Simulation summary

- NbTa7N4 (P3m1), neutral Ta self-interstitial, 48-atom simulation cell, with respect to the elemental phases: PBEsol defect formation energy 9.15 eV
- Zr3CuAl3Ge2 (P-62m), neutral Al-on-Ge antisite, 27-atom cell, from the pure elements: TM (remark: doubtful: it includes the strain energy of another functional's geometry) defect formation energy 0.81 eV